* Ca4MgFe8O17 (P1), (001) surface: r²SCAN+U+rVV10 surface energy 1.51 J/m²
* (221) CaNbO4 surface (P-1): r2SCAN meta-GGA surface energy 0.75 J/m²
* (411) CrPd8 surface (I4/mmm): r2SCAN meta-GGA surface energy 1.71 J/m²
* (0001) K2Cd3SiP4 surface (P-3m1): r2SCAN meta-GGA surface energy 0.46 J/m²
* (041) Th2FeB10 surface (Pbam), NSP calculation: r2SCAN meta-GGA surface energy 2.00 J/m²
* (112) Mn5Ga2Al surface (I4/mmm): r2SCAN meta-GGA surface energy 1.57 J/m²
* (1-22) CsBa3Ga5Se10Cl2 surface (P1): r²SCAN+rVV10 (remark: perhaps lowered by a distortion) surface energy 0.52 J/m²
* (11-20) InSb3Se6 surface (R3m): r²SCAN+rVV10 surface energy 0.48 J/m²
* (110) ZrPdAs surface (Pmmn): r2SCAN meta-GGA surface energy 1.41 J/m²
* (111) Sc4ZrO surface (C2/c): r²SCAN+rVV10 surface energy 1.61 J/m²
* (001) Nb3AlN surface (Cmcm): r2SCAN meta-GGA surface energy 2.30 J/m²
* (11-2) Cu16Hg7RuSi8Te24S8 surface (Cm): r²SCAN+rVV10 surface energy 0.49 J/m²